{"formula": "boron nitride", "sg": "F-43m", "case": "vanadium dopant on a boron site, charge 0, spin 1, about Td symmetry, nucleus: B with 4 N at 1.56 to 1.57 Å, 4.42 Å from the atom with the most spin, mean of 12 alike", "xc": "DD-PBE0 on HSE06 geometries", "a_iso(¹¹B) [MHz]": -0.02, "A_dip(¹¹B) (A∥ = A_iso + 2A_dip) [MHz]": 0.27, "CQ(¹¹B) [MHz]": 0.02, "Voronoi atomic spin population ρ [electrons]": 0.000}